At the r2SCAN shifted to the HSE06 gap level, Na2MnUN4 (space group P2/m, no. 10) shows a computed onset above band gap of 0.37 eV, an onset of direct absorption at 10 per μm of 2.23 eV, a direct absorption at 589 nm of 4.4 per μm and an efficiency of an ideal solar cell 0.5 μm thick by direct absorption of 21.9 %.
According to r2SCAN+rVV10, K3TbCl6 (space group P2_1/c, no. 14) has a formation energy of -2.5 eV/atom.
According to r2SCAN+U, FeGeSbO6 (space group P-31c, no. 163) has a quadrupole coupling size (O) of 6.95 MHz and a highest NQR line (O) of 2.08 MHz.
At the DFT (r2SCAN) level, Ca2YAu6 (space group C2/m, no. 12) shows a mean Bader basin volume (Ca) of 12.5 Å³, a mean Bader basin volume (Y) of 14.4 Å³ and a mean Bader basin volume (Au) of 25.2 Å³.
At the r2SCAN+rVV10 level, C21H28Cl6O3 (space group P1, no. 1) shows a mean Bader charge (C) of 0.13 e, a mean Bader charge (H) of 0.07 e, a mean Bader charge (O) of -1.19 e and a mean Bader charge (Cl) of -0.19 e.
According to DFT (r2SCAN), Nb5VSb2 (space group P-4m2, no. 115) has a resistivity times mean free path along worst axis of 34.9 ×10⁻¹⁶ Ω m².
At the DFT (r2SCAN) level, Ca2Pd4GaSn3 (space group P-4m2, no. 115) shows a plasma frequency of 5.20 eV, a rms Fermi velocity of 6.72 ×10⁵ m/s, a resistivity times mean free path of 12.7 ×10⁻¹⁶ Ω m², a lowest plasma frequency of 4.16 eV, a highest plasma frequency of 5.65 eV and a resistivity times mean free path along best axis of 10.5 ×10⁻¹⁶ Ω m².
According to r2SCAN+rVV10, La2SiAs (space group Cmcm) has a permittivity at 633 nm (ε1) of 7.5 and a permittivity at 633 nm (ε2) of 10.